Task: estimate the DFT-LDA result for MoSiTi (P-62m, No. 189).
Answer: DOS near EF (about ±0.2 eV) 0.931 states/eV per atom

Task: estimate the GGA-PBEsol result for CuN2RbSc (P-4m2, No. 115) (+3% uniaxial strain along [100]).
Answer: mean atomic volume 18 Å3/atom

Q: What does GGA-PBEsol give for ordered Mg0.5Zn0.5O (Pmc2_1, No. 26) (-1% uniaxial strain along [100])?
A: The lowest zone-centre optic mode frequency (negative when imaginary) is 93.53 1/cm.

Q: What does PBEsol+SOC give for Si2TaZr (Pmmm, No. 47)?
A: The computed energy gap is 0.0 eV.

Task: estimate the r²SCAN result for ClCsI5RbSn (Imm2, No. 44).
Answer: unit cell dimension a 8.261 Å, cell length b 8.316 Å, length of lattice vector c 11.41 Å, density ρ 4.265 g/cm^3 and average nearest-neighbour interatomic distance 3.051 Å

Task: estimate the GGA-PBE result for BaHgPb (C2/m, No. 12) (+3% biaxial strain in the (001) plane).
Answer: mean atomic volume 36 Å3/atom

Task: estimate the vdW-DF-cx result for ordered Sn0.625Ge0.375O (P4mm, No. 99) (P4mm order with 50% unlike pairs) (remark: doubtful: it includes the strain energy of another functional's geometry).
Answer: energy per atom referenced to the Cm atomic arrangement -5.158 meV/atom

Q: What does GGA-PBE give for ordered Cd0.6Zn0.4S (R3m, No. 160) (-1% uniaxial strain along [11-20])?
A: The directionally averaged hole effective mass (harmonic mean) is 0.382 m_e, the strain-induced change in total energy is 0.522 meV/atom and the uniaxial tensile stress (negative in compression) is -0.591 GPa.

Task: estimate the GGA-PBE result for ScRu3C (Pm-3m) (remark: without LO-TO splitting).
Answer: highest phonon wavenumber at q = 0 (without LO–TO splitting) 520 1/cm

Task: estimate the WC result for ordered In0.75Ga0.25Bi (P-43m, No. 215).
Answer: mean atomic volume 37 Å3/atom

Task: estimate the r²SCAN+SOC result for AgCu2In (F-43m, No. 216).
Answer: DOS near EF (about ±0.2 eV) 0.256 states/eV per atom and Fermi velocity averaged over the Fermi surface 13.34 10⁵ m/s

Task: estimate the GGA-PBEsol result for Pb3LaTa3O12 (R3m).
Answer: directionally averaged hole effective mass (harmonic mean) 0.854 m_e

Q: What does SevenNet-0 (machine-learned potential) give for Ir2PtNiSi4 (Pm) (+1.2% biaxial strain in the (100) plane)?
A: The mean atomic volume is 14 Å3/atom.

Task: estimate the MS2 result for HfN3NbZr (Imm2, No. 44) (+0.75% biaxial strain in the (100) plane).
Answer: DOS near EF (about ±0.2 eV) 0.332 states/eV per atom

Task: estimate the PET-OMAD-S (machine-learned potential) result for a freestanding sheet of ordered NbSe0.5Te1.5 (+1.6% uniaxial strain along a shortest lattice vector).
Answer: strain-induced change in total energy 1.605 meV/atom and 2D uniaxial stress σ (positive in tension) 0.760 N/m

Task: estimate the HSE result for Cd2S4SeZn3 (R3m, No. 160) (at 0.5 GPa).
Answer: computed energy gap 2.4 eV

Task: estimate the MACE-MPA-0 (machine-learned potential) result for LaNaO6Pb2 (P4/mmm, No. 123).
Answer: Voigt–Reuss–Hill shear modulus 49.93 GPa, polycrystalline Young's modulus (Hill) 131.5 GPa, single-crystal elastic constant C11 218.0 GPa, single-crystal elastic constant C12 61.28 GPa, single-crystal elastic constant C13 75.60 GPa and single-crystal elastic constant C33 218.2 GPa

Q: What does HSE give for Al2LaO6Yb (P-3m1, No. 164) (at 10 GPa) (remark: 4f levels left out)?
A: The computed Eg^dir is 5.826 eV.

Task: estimate the GGA-PBE result for ordered Hf0.5Zr0.5O2 (I-4m2, No. 119).
Answer: computed energy gap 4.0 eV

Q: What does r²SCAN give for ordered Ni2Ge0.5Si0.5 (Pmmn, No. 59) (+1.6% uniaxial strain along [010])?
A: The DOS near EF (about ±0.4 eV) is 0.500 states/eV per atom, the strain-induced change in total energy is 2.332 meV/atom and the uniaxial tensile stress (negative in compression) is 4.163 GPa.

Task: estimate the MACE-MPA-0 (machine-learned potential) result for B2GeO6Pb (R-3, No. 148).
Answer: lowest zone-centre optic mode frequency (negative when imaginary) 78.38 1/cm

Q: What does HSE give for AlAs3Ga2 (P3m1, No. 156) (+2.4% biaxial strain in the (0001) plane, other dimensions held)?
A: The computed energy gap is 1.1 eV.

Task: estimate the PET-MAD-S 1.6 (machine-learned potential) result for Ga6SbBi5 (Cm) (-4.5% uniaxial strain along [010]).
Answer: mean atomic volume 31 Å3/atom

Q: What does DFT-LDA give for InBN2 (P-6m2)?
A: The mean atomic volume is 14 Å3/atom.